Computed values

Rh<sub>2</sub>ZnGe (rhodium zinc germanide) [P4/mmm], Ir replacing Rh (IrRh), 1 of 16 replaced by r2SCAN+rVV10 => near-Fermi-level density of states (DOS, window half-width ≈ 0.4 eV) 0.386 states/eV per atom
La<sub>2</sub>Ni<sub>4</sub>AgP<sub>3</sub> (lanthanum nickel silver phosphide) [P-4m2], neutral native Ni interstitial (Ni<sub>i</sub>), supercell of 30 atoms by DFT (PBEsol) => near-Fermi-level density of states (DOS, window half-width ≈ 0.4 eV) 0.535 states/eV per atom
GeSb<sub>2</sub>Ti<sub>5</sub> [I4/mcm] by DFT (PBEsol) (remark: without LO-TO splitting) => top zone-centre optical mode 331 1/cm
tetragonal tungsten(VI) oxide [P4/ncc], Al replacing W (AlW), 1 of 8 replaced by r2SCAN meta-GGA (remark: doubtful) => calculated width of the largest electronic gap close to E<sub>F</sub> 0.325 eV, calculated HOMO-LUMO gap 0.258 eV [experiment: undoped WO3 (P21/c): band gap 2.8 eV (approximate)]
Ga<sub>2</sub>Se<sub>2</sub>Te [I4<sub>1</sub>md], Ni replacing Ga (NiGa), 1 of 16 replaced by HSE06 hybrid DFT => total spin moment per cell 1 Bohr magnetons, largest local spin magnetic moment μ<sub>spin</sub> 1.379 Bohr magnetons
BC<sub>5</sub>Ga<sub>6</sub>Nb<sub>12</sub> [P-31m] by SevenNet-l3i5 (machine-learned potential) => compression modulus 171 GPa
AgCu<sub>2</sub>SbTe<sub>4</sub> [I-42m], As replacing Te (AsTe), 1 of 20 replaced by PET-OMAD-S (machine-learned potential) => energy of substitution 0.46 eV
Pt<sub>6</sub>Ni<sub>5</sub>Al intermetallic [C2/m] by EAM (force field) (remark: without LO-TO splitting) => top zone-centre optical mode 311 1/cm